Within hybrid DFT (HSE06), V4W (I4/m) (remark: without LO-TO splitting) is found to have a highest zone-center phonon frequency of 262 cm-1. Within DFT-LDA, Ag4BiSn (F-43m) (remark: without LO-TO splitting) is found to have a highest zone-center phonon frequency of 233 cm-1.